Relaxed structures from a DFT study of interstitial H near the interface of pseudomorphic Al0.5Ga0.5N on GaN(0001)

They can include metastable forms and reference structures, such as a clean host or a free molecule. Learned potentials proposed many of the starting structures, and made any amorphous part.

A periodic cell (Al40Ga120HN160, net moment 1 μB), relaxed in r2SCAN:
321
Lattice="12.7344 0 0 0 11.0283 0 0 0 25.6158" pbc="T T T"
N 3.164 1.812 0.715
N 6.352 1.836 0.724
N 9.534 1.833 0.685
N 12.72 1.832 0.739
N 1.557 4.595 0.715
N 4.755 4.588 0.706
N 7.939 4.591 0.679
N 11.124 4.592 0.738
N 3.172 7.346 0.724
N 6.352 7.346 0.677
N 12.717 7.345 0.685
N 9.539 7.35 0.726
N 1.578 10.097 0.734
N 4.761 10.101 0.682
N 7.948 10.108 0.729
N 11.127 10.103 0.685
Ga 4.761 0.905 1.348
Ga 11.12 0.91 1.343
Ga 3.158 3.664 1.332
Ga 6.351 3.677 1.343
Ga 9.525 3.669 1.341
Ga 1.571 6.432 1.35
Ga 4.767 6.426 1.342
Ga 7.94 6.427 1.336
Ga 6.35 9.181 1.336
Ga 12.712 9.179 1.343
Ga 1.575 0.907 1.367
Ga 7.948 0.92 1.351
Ga 12.714 3.671 1.368
Ga 11.132 6.433 1.355
Ga 3.178 9.185 1.352
Ga 9.542 9.19 1.351
N 1.578 0.913 3.316
N 4.765 0.913 3.304
N 7.948 0.918 3.304
N 11.127 0.914 3.301
N 3.169 3.671 3.295
N 6.355 3.675 3.299
N 9.534 3.672 3.299
N 12.72 3.672 3.317
N 1.578 6.432 3.305
N 4.766 6.429 3.298
N 7.946 6.429 3.295
N 11.132 6.431 3.308
N 3.175 9.187 3.306
N 6.354 9.185 3.295
N 9.54 9.188 3.305
N 12.72 9.185 3.301
Ga 3.173 1.835 3.936
Ga 6.355 1.837 3.933
Ga 9.538 1.836 3.938
Ga 12.719 1.832 3.941
Ga 1.581 4.592 3.936
Ga 4.761 4.591 3.93
Ga 7.945 4.593 3.934
Ga 11.126 4.592 3.937
Ga 3.174 7.348 3.934
Ga 6.356 7.348 3.933
Ga 9.537 7.349 3.933
Ga 12.723 7.35 3.941
Ga 1.58 10.102 3.938
Ga 4.766 10.105 3.938
Ga 7.946 10.106 3.932
Ga 11.131 10.106 3.939
N 3.175 1.837 5.892
N 6.359 1.838 5.89
N 9.542 1.837 5.893
N 12.725 1.836 5.896
N 1.584 4.594 5.893
N 4.766 4.594 5.888
N 7.95 4.594 5.89
N 11.133 4.594 5.893
N 3.176 7.35 5.891
N 6.359 7.351 5.889
N 9.542 7.351 5.89
N 12.726 7.351 5.896
N 1.584 10.106 5.894
N 4.768 10.107 5.893
N 7.95 10.108 5.889
N 11.135 10.108 5.894
Ga 1.584 0.917 6.526
Ga 4.768 0.918 6.524
Ga 7.95 0.918 6.524
Ga 11.134 0.918 6.527
Ga 3.176 3.675 6.524
Ga 6.358 3.675 6.524
Ga 9.542 3.675 6.525
Ga 12.726 3.675 6.525
Ga 1.585 6.432 6.525
Ga 4.768 6.431 6.524
Ga 7.951 6.432 6.524
Ga 11.133 6.432 6.526
Ga 3.176 9.188 6.526
Ga 6.36 9.188 6.524
Ga 9.542 9.189 6.524
Ga 12.726 9.189 6.527
N 1.587 0.919 8.483
N 4.771 0.92 8.479
N 7.954 0.92 8.481
N 11.138 0.919 8.481
N 3.179 3.677 8.48
N 6.362 3.677 8.482
N 9.546 3.677 8.48
N 12.73 3.677 8.483
N 1.588 6.434 8.48
N 4.771 6.434 8.482
N 7.954 6.434 8.479
N 11.138 6.434 8.483
N 3.179 9.19 8.483
N 6.363 9.191 8.479
N 9.546 9.191 8.481
N 12.73 9.191 8.482
Ga 3.18 1.84 9.113
Ga 6.361 1.838 9.115
Ga 9.547 1.839 9.112
Ga 12.729 1.838 9.116
Ga 1.589 4.596 9.113
Ga 4.77 4.595 9.116
Ga 7.956 4.597 9.112
Ga 11.138 4.595 9.115
Ga 3.178 7.352 9.116
Ga 6.364 7.354 9.112
Ga 9.546 7.353 9.114
Ga 12.732 7.354 9.114
Ga 1.586 10.11 9.117
Ga 4.772 10.111 9.112
Ga 7.954 10.109 9.114
Ga 11.139 10.11 9.114
N 3.185 1.843 11.067
N 6.364 1.84 11.072
N 9.553 1.842 11.066
N 12.732 1.84 11.074
N 1.594 4.599 11.068
N 4.772 4.597 11.073
N 7.961 4.599 11.066
N 11.141 4.597 11.073
N 0.002 7.356 11.068
N 3.18 7.354 11.074
N 6.368 7.357 11.067
N 9.549 7.354 11.071
N 1.588 10.111 11.074
N 4.776 10.114 11.066
N 7.957 10.111 11.071
N 11.145 10.113 11.068
Ga 1.593 0.923 11.702
Ga 4.772 0.921 11.71
Ga 7.961 0.923 11.697
Ga 11.141 0.92 11.71
Ga 0.002 3.68 11.701
Ga 3.181 3.678 11.711
Ga 6.368 3.68 11.699
Ga 9.55 3.678 11.708
Ga 1.589 6.434 11.711
Ga 4.777 6.438 11.7
Ga 7.958 6.436 11.706
Ga 11.144 6.437 11.7
Ga 3.184 9.195 11.699
Ga 6.364 9.194 11.708
Ga 9.552 9.194 11.699
Ga 12.732 9.192 11.712
N 7.995 0.943 13.648
N 1.627 0.943 13.655
N 4.745 0.907 13.675
N 11.115 0.905 13.675
N 0.038 3.699 13.654
N 3.157 3.664 13.678
N 6.404 3.7 13.652
N 9.527 3.662 13.672
N 1.563 6.418 13.677
N 7.934 6.423 13.67
N 4.811 6.459 13.653
N 11.179 6.457 13.652
N 3.217 9.216 13.651
N 6.339 9.182 13.672
N 9.586 9.214 13.652
N 12.707 9.176 13.678
Al 7.968 4.603 14.248
Al 6.375 7.362 14.249
Ga 0.004 1.843 14.27
Al 3.187 1.845 14.261
Ga 6.372 1.841 14.263
Al 9.556 1.843 14.254
Al 1.598 4.6 14.261
Ga 4.781 4.602 14.269
Ga 11.15 4.601 14.268
Al 0.005 7.356 14.259
Ga 3.185 7.361 14.265
Ga 9.558 7.359 14.269
Ga 1.596 10.116 14.271
Al 4.778 10.117 14.257
Ga 7.965 10.117 14.267
Al 11.147 10.114 14.258
N 9.525 1.825 16.148
N 7.944 4.588 16.138
N 6.35 7.35 16.139
N 3.155 1.83 16.159
N 0.033 1.86 16.226
N 6.403 1.856 16.218
N 1.571 4.58 16.159
N 4.817 4.624 16.23
N 11.184 4.619 16.226
N 12.71 7.337 16.155
N 3.214 7.382 16.22
N 9.591 7.376 16.227
N 1.625 10.134 16.23
N 4.745 10.101 16.152
N 7.998 10.135 16.224
N 11.116 10.095 16.153
Al 1.598 0.929 16.795
Ga 4.772 0.924 16.801
Al 7.971 0.929 16.789
Ga 11.14 0.919 16.798
Al 0.013 3.682 16.794
Ga 3.188 3.681 16.81
Al 6.396 3.681 16.766
Ga 9.556 3.677 16.791
Ga 1.592 6.433 16.802
Ga 7.96 6.438 16.792
Al 11.156 6.441 16.794
Al 4.791 6.463 16.767
Al 3.192 9.203 16.795
Ga 6.366 9.201 16.793
Al 9.561 9.199 16.792
Ga 12.731 9.189 16.799
N 6.45 3.695 18.646
N 4.83 6.506 18.647
N 1.625 0.946 18.686
N 8.002 0.951 18.683
N 0.048 3.694 18.685
N 9.541 3.66 18.746
N 11.188 6.456 18.688
N 3.223 9.223 18.69
N 6.344 9.2 18.749
N 9.591 9.217 18.686
N 4.746 0.917 18.763
N 11.114 0.901 18.758
N 3.188 3.679 18.788
N 1.572 6.415 18.765
N 7.938 6.426 18.753
N 12.706 9.171 18.759
Ga 4.856 4.648 19.234
Ga 0.007 1.843 19.334
Al 3.176 1.839 19.34
Al 9.553 1.843 19.325
Ga 6.382 1.858 19.318
Al 1.593 4.592 19.341
Al 7.986 4.602 19.317
Ga 11.163 4.602 19.326
Al 0.005 7.348 19.333
Ga 3.204 7.364 19.321
Al 6.384 7.382 19.318
Ga 9.57 7.365 19.328
Ga 1.599 10.116 19.329
Al 4.775 10.122 19.331
Ga 7.976 10.13 19.325
Al 11.142 10.108 19.328
N 5.225 4.868 21.119
N 3.075 1.714 21.223
N 9.516 1.823 21.22
N 1.45 4.566 21.226
N 8.016 4.591 21.209
N 12.705 7.317 21.225
N 6.394 7.428 21.211
N 4.738 10.104 21.226
N 11.107 10.084 21.221
N 0.01 1.842 21.302
N 6.393 1.879 21.285
N 11.163 4.618 21.288
N 3.229 7.365 21.287
N 9.599 7.384 21.289
N 1.6 10.085 21.292
N 8.007 10.16 21.288
H 4.357 4.363 21.5
Al 6.495 3.698 21.849
Ga 7.97 6.446 21.85
Al 4.858 6.554 21.849
Al 1.542 0.854 21.876
Ga 4.748 0.933 21.87
Al 7.963 0.938 21.86
Ga 11.116 0.901 21.866
Ga 9.57 3.67 21.869
Al 12.675 3.666 21.877
Ga 1.59 6.41 21.871
Al 11.149 6.433 21.864
Al 3.184 9.193 21.86
Ga 6.379 9.242 21.865
Al 9.554 9.201 21.862
Ga 12.71 9.159 21.865
Ga 2.893 3.499 21.981
N 6.388 3.7 23.74
N 4.805 6.45 23.741
N 1.598 0.913 23.772
N 4.72 0.899 23.829
N 7.978 0.944 23.757
N 11.088 0.891 23.827
N 0.001 3.686 23.773
N 9.5 3.651 23.829
N 1.546 6.4 23.831
N 7.917 6.414 23.814
N 11.166 6.447 23.762
N 3.209 9.203 23.758
N 6.325 9.176 23.825
N 9.574 9.211 23.759
N 12.682 9.157 23.826
N 3.065 3.609 23.926
Al 3.148 1.794 24.445
Ga 6.353 1.843 24.386
Al 9.532 1.833 24.404
Ga 12.717 1.829 24.404
Al 1.536 4.59 24.445
Ga 4.742 4.581 24.36
Al 7.941 4.597 24.398
Ga 11.122 4.595 24.405
Ga 3.179 7.345 24.387
Al 12.718 7.342 24.403
Al 6.36 7.35 24.396
Ga 9.546 7.355 24.389
Ga 1.579 10.088 24.4
Al 4.761 10.104 24.399
Ga 7.954 10.116 24.393
Al 11.126 10.101 24.402

A periodic cell (Al40Ga120HN160, charge -1), relaxed in r2SCAN:
321
Lattice="12.7344 0 0 0 11.0283 0 0 0 25.6158" pbc="T T T"
N 0 1.84 0.731
N 3.181 1.825 0.7
N 6.368 1.84 0.731
N 9.547 1.84 0.684
N 1.586 4.594 0.695
N 4.778 4.596 0.741
N 7.956 4.596 0.685
N 11.142 4.598 0.731
N 3.183 7.357 0.741
N 6.375 7.358 0.7
N 9.551 7.355 0.732
N 12.719 7.359 0.699
N 1.59 10.109 0.731
N 4.774 10.107 0.686
N 7.961 10.114 0.731
N 11.137 10.112 0.685
Ga 1.593 0.919 1.35
Ga 4.771 0.913 1.337
Ga 7.963 0.925 1.346
Ga 11.135 0.919 1.334
Ga 0.003 3.681 1.348
Ga 3.177 3.67 1.33
Ga 6.371 3.68 1.348
Ga 9.544 3.676 1.333
Ga 1.581 6.434 1.33
Ga 4.782 6.439 1.343
Ga 7.955 6.431 1.339
Ga 3.187 9.195 1.348
Ga 6.363 9.191 1.339
Ga 9.554 9.195 1.346
Ga 12.725 9.191 1.339
Ga 11.143 6.438 1.351
N 1.59 0.92 3.309
N 4.774 0.918 3.302
N 7.96 0.922 3.306
N 11.138 0.919 3.298
N 3.18 3.675 3.299
N 6.369 3.677 3.308
N 9.547 3.676 3.298
N 12.733 3.678 3.308
N 1.586 6.434 3.299
N 4.777 6.436 3.307
N 7.957 6.432 3.303
N 11.141 6.435 3.31
N 3.183 9.194 3.308
N 6.364 9.192 3.303
N 9.551 9.193 3.306
N 12.729 9.192 3.302
Ga 3.183 1.84 3.931
Ga 6.365 1.839 3.93
Ga 9.55 1.84 3.932
Ga 12.731 1.839 3.93
Ga 1.591 4.597 3.93
Ga 4.772 4.596 3.926
Ga 7.959 4.596 3.934
Ga 11.139 4.595 3.93
Ga -0.001 7.354 3.932
Ga 3.181 7.353 3.926
Ga 6.366 7.354 3.932
Ga 9.548 7.353 3.931
Ga 1.589 10.11 3.931
Ga 4.774 10.111 3.935
Ga 7.957 10.111 3.93
Ga 11.141 10.112 3.934
N 3.182 1.839 5.891
N 6.365 1.839 5.891
N 9.549 1.839 5.892
N 12.731 1.839 5.891
N 1.59 4.596 5.891
N 4.773 4.596 5.889
N 7.958 4.596 5.893
N 11.14 4.596 5.891
N 3.181 7.353 5.889
N 6.366 7.354 5.892
N 9.548 7.354 5.892
N 12.732 7.354 5.892
N 1.589 10.11 5.892
N 4.774 10.11 5.894
N 7.957 10.111 5.891
N 11.14 10.111 5.893
Ga 1.589 0.92 6.521
Ga 4.774 0.92 6.522
Ga 7.957 0.92 6.522
Ga 11.14 0.92 6.523
Ga 3.182 3.678 6.52
Ga 6.364 3.677 6.521
Ga 9.549 3.677 6.523
Ga 12.732 3.677 6.521
Ga 1.59 6.434 6.52
Ga 4.773 6.434 6.52
Ga 7.957 6.434 6.522
Ga 11.14 6.434 6.522
Ga 3.181 9.19 6.521
Ga 6.366 9.191 6.522
Ga 9.548 9.191 6.523
Ga 12.732 9.191 6.522
N 1.589 0.92 8.48
N 4.773 0.92 8.478
N 7.957 0.919 8.481
N 11.14 0.92 8.479
N 3.181 3.677 8.477
N 6.364 3.677 8.48
N 9.548 3.676 8.479
N 12.731 3.677 8.48
N 1.589 6.434 8.477
N 4.773 6.434 8.48
N 7.957 6.434 8.479
N 11.139 6.434 8.481
N 3.181 9.191 8.48
N 6.365 9.191 8.479
N 9.548 9.191 8.481
N 12.731 9.191 8.479
Ga 3.182 1.84 9.11
Ga 6.364 1.838 9.114
Ga 9.549 1.839 9.113
Ga 12.73 1.838 9.114
Ga 1.59 4.597 9.11
Ga 4.772 4.595 9.113
Ga 7.958 4.596 9.112
Ga 11.139 4.595 9.114
Ga 3.18 7.352 9.113
Ga 6.366 7.354 9.111
Ga 9.547 7.353 9.114
Ga 12.733 7.354 9.111
Ga 1.588 10.109 9.114
Ga 4.774 10.111 9.111
Ga 7.956 10.109 9.115
Ga 11.141 10.111 9.113
N 3.183 1.84 11.063
N 6.363 1.837 11.071
N 9.55 1.839 11.066
N 12.728 1.837 11.071
N 1.591 4.597 11.064
N 4.771 4.594 11.07
N 7.959 4.597 11.065
N 11.137 4.595 11.071
N -0.001 7.354 11.065
N 3.179 7.352 11.07
N 6.367 7.354 11.065
N 9.546 7.352 11.071
N 1.586 10.108 11.07
N 4.775 10.111 11.065
N 7.955 10.108 11.072
N 11.141 10.111 11.066
Ga 1.59 0.921 11.699
Ga 4.771 0.919 11.709
Ga 7.958 0.92 11.702
Ga 11.137 0.918 11.713
Ga 3.179 3.676 11.709
Ga 6.367 3.677 11.7
Ga 9.546 3.675 11.711
Ga 12.732 3.677 11.7
Ga 1.587 6.433 11.71
Ga 4.774 6.435 11.699
Ga 7.955 6.433 11.711
Ga 11.141 6.435 11.701
Ga 3.182 9.193 11.7
Ga 6.363 9.19 11.711
Ga 9.549 9.191 11.704
Ga 12.729 9.19 11.712
N 1.621 0.939 13.647
N 0.028 3.695 13.649
N 6.398 3.695 13.649
N 4.805 6.453 13.648
N 11.171 6.453 13.65
N 3.213 9.212 13.65
N 4.742 0.902 13.671
N 7.989 0.936 13.652
N 11.108 0.9 13.675
N 3.15 3.659 13.671
N 9.517 3.657 13.674
N 1.557 6.417 13.672
N 7.926 6.417 13.673
N 6.334 9.173 13.673
N 9.58 9.208 13.654
N 12.7 9.173 13.674
Ga -0.001 1.838 14.272
Al 3.182 1.838 14.258
Ga 6.367 1.838 14.272
Al 9.549 1.838 14.263
Al 1.589 4.596 14.257
Ga 4.775 4.597 14.27
Al 7.959 4.597 14.259
Ga 11.14 4.598 14.272
Ga 3.182 7.355 14.27
Al 6.366 7.354 14.26
Ga 9.549 7.353 14.279
Al 12.731 7.354 14.261
Ga 1.589 10.113 14.273
Al 4.775 10.112 14.259
Ga 7.958 10.109 14.278
Al 11.14 10.109 14.265
N 3.148 1.818 16.146
N 1.554 4.576 16.144
N 7.929 4.58 16.148
N 6.334 7.335 16.149
N 12.696 7.335 16.149
N 4.745 10.095 16.148
N 9.516 1.818 16.154
N 0.026 1.853 16.223
N 6.397 1.852 16.223
N 4.806 4.612 16.219
N 11.167 4.616 16.224
N 3.211 7.375 16.22
N 9.577 7.369 16.233
N 1.615 10.132 16.224
N 7.986 10.124 16.232
N 11.107 10.088 16.157
Al 1.596 0.926 16.802
Ga 4.764 0.919 16.808
Al 7.961 0.919 16.802
Ga 11.133 0.913 16.808
Ga 3.173 3.672 16.797
Al 6.376 3.676 16.787
Ga 9.541 3.672 16.806
Al 12.732 3.678 16.787
Ga 1.58 6.431 16.799
Al 4.778 6.438 16.792
Ga 7.944 6.43 16.813
Al 11.146 6.438 16.806
Al 3.186 9.204 16.789
Ga 6.354 9.183 16.813
Al 9.553 9.191 16.806
Ga 12.726 9.184 16.811
N 7.994 0.932 18.692
N 1.626 0.951 18.692
N 0.019 3.69 18.666
N 3.149 3.663 18.74
N 6.42 3.687 18.665
N 1.558 6.416 18.742
N 4.804 6.454 18.671
N 11.178 6.454 18.696
N 3.217 9.238 18.666
N 9.584 9.206 18.695
N 4.741 0.913 18.762
N 11.108 0.895 18.762
N 9.519 3.654 18.759
N 7.918 6.415 18.768
N 6.327 9.168 18.768
N 12.704 9.17 18.766
Ga 0.005 1.847 19.337
Ga 6.377 1.845 19.337
Al 9.544 1.831 19.336
Al 1.573 4.588 19.313
Ga 4.797 4.593 19.31
Al 7.954 4.589 19.334
Ga 11.151 4.598 19.338
Ga 3.188 7.38 19.311
Ga 9.555 7.352 19.346
Ga 1.601 10.125 19.339
Al 4.766 10.118 19.338
Ga 7.961 10.106 19.343
Al 11.138 10.1 19.34
Al 3.177 1.856 19.354
Al 0.006 7.343 19.356
Al 6.338 7.339 19.36
N 9.514 1.809 21.227
N 3.146 1.856 21.24
N 1.487 4.54 21.166
N 4.89 4.562 21.222
N 7.941 4.57 21.224
N 6.282 7.306 21.248
N 12.72 7.319 21.241
N 3.208 7.476 21.223
N 4.744 10.119 21.227
N 11.105 10.079 21.23
N 6.414 1.844 21.294
N 0.015 1.851 21.297
N 11.161 4.611 21.297
N 9.575 7.363 21.303
N 7.985 10.112 21.301
N 1.613 10.157 21.297
Al 1.601 0.95 21.868
Ga 4.756 0.943 21.865
Al 7.963 0.908 21.867
Ga 11.133 0.903 21.865
Al 6.393 3.667 21.854
Ga 9.543 3.669 21.866
Al 12.726 3.676 21.857
Ga 3.18 3.796 21.897
Ga 1.688 6.378 21.897
Al 4.639 6.359 21.91
Ga 7.918 6.427 21.865
Al 11.16 6.437 21.867
Ga 0.003 9.169 21.864
Al 3.185 9.228 21.854
Ga 6.335 9.162 21.865
Al 9.552 9.183 21.868
H 3.2 5.529 22.487
N 1.623 0.937 23.769
N 4.744 0.895 23.831
N 7.996 0.942 23.764
N 11.105 0.902 23.828
N 0.035 3.7 23.762
N 6.403 3.698 23.759
N 9.516 3.657 23.829
N 7.929 6.414 23.831
N 4.845 6.476 23.822
N 11.171 6.456 23.767
N 3.218 9.213 23.76
N 6.337 9.176 23.831
N 9.585 9.212 23.766
N 12.692 9.177 23.829
N 3.148 3.618 23.88
N 1.521 6.435 23.88
Ga 0.006 1.845 24.388
Al 3.181 1.821 24.41
Ga 6.368 1.845 24.386
Al 9.547 1.839 24.397
Al 1.596 4.6 24.404
Ga 4.769 4.604 24.394
Al 7.952 4.595 24.396
Ga 11.149 4.601 24.388
Ga 3.186 7.347 24.393
Al 6.379 7.36 24.411
Ga 9.553 7.353 24.387
Al 12.716 7.361 24.409
Ga 1.594 10.109 24.386
Al 4.773 10.104 24.395
Ga 7.962 10.115 24.388
Al 11.137 10.112 24.397

A periodic cell (Al40Ga120HN160, net moment 1 μB), relaxed in r2SCAN:
321
Lattice="12.7344 0 0 0 11.0283 0 0 0 25.6158" pbc="T T T"
N 0.001 1.84 0.727
N 3.181 1.834 0.694
N 6.368 1.837 0.74
N 9.548 1.838 0.681
N 1.586 4.597 0.694
N 4.776 4.597 0.742
N 7.959 4.597 0.694
N 11.143 4.597 0.728
N 3.181 7.356 0.74
N 6.368 7.354 0.694
N 9.552 7.354 0.728
N 12.731 7.352 0.682
N 1.592 10.111 0.728
N 4.773 10.108 0.684
N 7.96 10.111 0.728
N 11.14 10.109 0.68
Ga 11.136 0.916 1.343
Ga 9.547 3.673 1.349
Ga 6.362 9.191 1.35
Ga 12.727 9.188 1.343
Ga 1.593 0.921 1.361
Ga 4.769 0.913 1.354
Ga 7.966 0.922 1.361
Ga 0.002 3.679 1.361
Ga 3.175 3.672 1.353
Ga 6.374 3.679 1.364
Ga 1.582 6.433 1.353
Ga 4.78 6.44 1.364
Ga 7.956 6.433 1.353
Ga 11.147 6.437 1.357
Ga 3.187 9.197 1.362
Ga 9.556 9.194 1.356
N 1.591 0.92 3.309
N 4.772 0.918 3.305
N 7.96 0.92 3.309
N 11.139 0.919 3.297
N 0 3.677 3.309
N 3.18 3.675 3.304
N 6.368 3.678 3.312
N 9.548 3.675 3.301
N 1.588 6.433 3.304
N 4.776 6.436 3.312
N 7.957 6.433 3.304
N 11.143 6.435 3.306
N 3.184 9.193 3.31
N 6.364 9.191 3.302
N 9.551 9.192 3.305
N 12.731 9.19 3.297
Ga 3.182 1.839 3.945
Ga 6.366 1.838 3.942
Ga 9.551 1.839 3.943
Ga 12.731 1.838 3.939
Ga 1.59 4.596 3.945
Ga 4.773 4.595 3.942
Ga 7.959 4.596 3.945
Ga 11.14 4.596 3.94
Ga 3.181 7.353 3.942
Ga 6.367 7.354 3.945
Ga 9.55 7.353 3.939
Ga 12.733 7.354 3.943
Ga 1.588 10.109 3.94
Ga 4.775 10.11 3.946
Ga 7.958 10.109 3.94
Ga 11.142 10.11 3.939
N 3.182 1.839 5.898
N 6.365 1.839 5.896
N 9.549 1.839 5.896
N 12.732 1.838 5.894
N 1.59 4.596 5.898
N 4.773 4.595 5.897
N 7.957 4.596 5.898
N 11.14 4.595 5.894
N 3.181 7.352 5.896
N 6.365 7.352 5.898
N 9.548 7.353 5.894
N 12.733 7.353 5.896
N 1.589 10.11 5.894
N 4.774 10.11 5.899
N 7.957 10.11 5.894
N 11.141 10.11 5.893
Ga 1.589 0.919 6.529
Ga 4.774 0.92 6.531
Ga 7.957 0.919 6.529
Ga 11.141 0.919 6.527
Ga 3.182 3.677 6.531
Ga 6.365 3.676 6.531
Ga 9.549 3.677 6.529
Ga 12.732 3.676 6.529
Ga 1.59 6.434 6.53
Ga 4.773 6.433 6.531
Ga 7.957 6.434 6.53
Ga 11.14 6.434 6.528
Ga 3.18 9.19 6.529
Ga 6.366 9.19 6.53
Ga 9.549 9.191 6.527
Ga 12.732 9.191 6.527
N 1.59 0.919 8.487
N 4.774 0.92 8.487
N 7.956 0.919 8.487
N 11.141 0.918 8.482
N 3.182 3.677 8.489
N 6.364 3.677 8.491
N 9.548 3.676 8.485
N 12.732 3.676 8.487
N 1.59 6.433 8.487
N 4.773 6.432 8.491
N 7.957 6.433 8.488
N 11.14 6.433 8.485
N 3.181 9.189 8.488
N 6.366 9.189 8.486
N 9.549 9.19 8.485
N 12.732 9.191 8.482
Ga 3.182 1.839 9.116
Ga 6.365 1.838 9.119
Ga 9.551 1.838 9.112
Ga 12.73 1.837 9.114
Ga 1.59 4.595 9.116
Ga 4.772 4.595 9.121
Ga 7.958 4.595 9.116
Ga 11.139 4.596 9.114
Ga 3.181 7.351 9.119
Ga 6.365 7.353 9.117
Ga 9.549 7.353 9.115
Ga 12.732 7.354 9.112
Ga 1.587 10.108 9.115
Ga 4.774 10.11 9.111
Ga 7.957 10.108 9.115
Ga 11.141 10.11 9.114
N 3.181 1.841 11.079
N 6.363 1.839 11.084
N 9.552 1.838 11.07
N 12.726 1.836 11.075
N 1.591 4.595 11.078
N 4.77 4.594 11.09
N 7.957 4.595 11.079
N 11.137 4.595 11.075
N 3.18 7.35 11.084
N 6.364 7.353 11.079
N 9.547 7.352 11.076
N 12.731 7.355 11.07
N 1.584 10.107 11.076
N 4.774 10.11 11.069
N 7.955 10.107 11.076
N 11.142 10.111 11.072
Ga 1.585 0.918 11.694
Ga 4.771 0.915 11.702
Ga 7.962 0.918 11.694
Ga 11.137 0.916 11.71
Ga 3.178 3.675 11.712
Ga 6.366 3.677 11.704
Ga 9.549 3.672 11.705
Ga 12.728 3.674 11.694
Ga 1.582 6.434 11.703
Ga 4.774 6.434 11.705
Ga 7.958 6.434 11.704
Ga 11.141 6.434 11.698
Ga 3.181 9.195 11.694
Ga 6.363 9.193 11.705
Ga 9.551 9.191 11.698
Ga 12.728 9.189 11.709
N 1.615 0.935 13.651
N 4.742 0.895 13.675
N 7.995 0.935 13.652
N 11.11 0.9 13.683
N 0.024 3.691 13.651
N 3.151 3.659 13.705
N 6.394 3.696 13.682
N 9.521 3.655 13.676
N 1.552 6.419 13.675
N 4.805 6.449 13.682
N 7.931 6.418 13.674
N 11.172 6.451 13.657
N 3.211 9.214 13.652
N 6.335 9.177 13.676
N 9.583 9.209 13.658
N 12.699 9.172 13.682
Al 3.179 1.82 14.237
Ga 6.37 1.819 14.248
Al 1.572 4.603 14.237
Al 7.973 4.602 14.239
Ga 3.166 7.364 14.248
Al 6.38 7.362 14.239
Al 9.552 1.838 14.255
Ga 12.731 1.838 14.266
Ga 4.774 4.596 14.266
Ga 11.141 4.596 14.265
Ga 9.555 7.356 14.267
Al 12.727 7.355 14.255
Ga 1.586 10.11 14.265
Al 4.774 10.106 14.253
Ga 7.963 10.109 14.265
Al 11.141 10.11 14.258
N 3.142 1.787 16.135
N 1.527 4.588 16.135
N 7.951 4.586 16.134
N 6.355 7.353 16.134
N 6.403 1.828 16.21
N 9.517 1.82 16.157
N 0.027 1.857 16.233
N 11.169 4.615 16.231
N 12.696 7.334 16.156
N 3.191 7.389 16.21
N 9.581 7.371 16.233
N 1.612 10.125 16.231
N 4.74 10.088 16.155
N 7.994 10.125 16.231
N 11.107 10.091 16.157
N 4.804 4.613 16.329
Ga 3.08 3.618 16.708
Al 6.45 3.633 16.715
Al 4.779 6.529 16.715
Al 1.58 0.909 16.793
Ga 4.769 0.907 16.792
Al 7.973 0.911 16.793
Ga 11.133 0.912 16.799
Ga 9.555 3.67 16.799
Al 12.72 3.678 16.793
Ga 1.574 6.437 16.793
Ga 7.958 6.434 16.793
Al 11.144 6.437 16.794
Al 3.177 9.206 16.792
Ga 6.367 9.2 16.798
Al 9.557 9.192 16.795
Ga 12.72 9.184 16.799
N 6.437 3.675 18.631
Ga 4.774 4.596 18.59
N 4.808 6.497 18.631
N 1.627 0.941 18.689
N 7.992 0.94 18.69
N 3.125 3.644 18.705
N 0.035 3.699 18.689
N 11.176 6.454 18.691
N 3.217 9.211 18.689
N 9.584 9.21 18.691
N 4.743 0.905 18.756
N 11.109 0.901 18.761
N 9.516 3.659 18.761
N 1.562 6.414 18.757
N 7.921 6.412 18.757
N 6.334 9.172 18.761
N 12.701 9.171 18.762
Ga 0.004 1.843 19.332
Al 3.179 1.829 19.329
Ga 6.373 1.833 19.333
Al 9.546 1.835 19.331
Al 1.581 4.598 19.329
Al 7.958 4.597 19.331
Ga 11.148 4.601 19.332
Ga 3.181 7.362 19.333
Al 6.367 7.353 19.33
Ga 9.558 7.357 19.331
Al 12.726 7.351 19.331
Ga 1.595 10.114 19.332
Al 4.769 10.106 19.33
Ga 7.968 10.113 19.332
Al 11.136 10.107 19.331
H 4.773 4.595 20.506
N 3.146 1.823 21.22
N 9.513 1.818 21.223
N 1.559 4.572 21.221
N 7.914 4.571 21.222
N 6.322 7.329 21.222
N 12.7 7.329 21.222
N 4.738 10.094 21.222
N 11.105 10.087 21.222
N 0.03 1.857 21.293
N 6.398 1.861 21.293
N 11.172 4.614 21.292
N 3.218 7.371 21.293
N 9.577 7.368 21.292
N 1.621 10.128 21.291
N 7.989 10.127 21.292
N 4.802 4.612 21.516
Al 1.59 0.918 21.868
Ga 4.765 0.915 21.873
Al 7.967 0.918 21.869
Ga 11.132 0.912 21.866
Ga 3.118 3.64 21.926
Al 6.419 3.651 21.927
Ga 9.546 3.67 21.868
Al 12.732 3.678 21.868
Ga 1.58 6.429 21.873
Ga 7.947 6.428 21.872
Al 11.145 6.437 21.867
Al 4.778 6.493 21.927
Al 3.184 9.2 21.869
Ga 6.359 9.192 21.868
Al 9.555 9.192 21.867
Ga 12.722 9.184 21.867
N 1.628 0.941 23.759
N 4.739 0.901 23.826
N 7.993 0.941 23.759
N 11.107 0.9 23.821
N 0.036 3.699 23.759
N 6.412 3.692 23.797
N 9.515 3.658 23.822
N 1.558 6.413 23.826
N 7.921 6.413 23.826
N 4.81 6.466 23.797
N 11.178 6.455 23.758
N 3.218 9.212 23.759
N 6.332 9.171 23.823
N 9.586 9.211 23.758
N 12.699 9.171 23.821
N 3.14 3.652 23.858
Ga 0.004 1.842 24.397
Al 3.177 1.829 24.422
Ga 6.374 1.831 24.416
Al 9.547 1.837 24.404
Al 1.579 4.596 24.422
Ga 4.78 4.599 24.421
Al 7.963 4.597 24.422
Ga 11.147 4.6 24.398
Ga 3.18 7.363 24.416
Al 6.37 7.357 24.422
Ga 9.557 7.357 24.398
Al 12.729 7.352 24.404
Ga 1.594 10.113 24.398
Al 4.771 10.107 24.407
Ga 7.966 10.113 24.398
Al 11.138 10.108 24.402
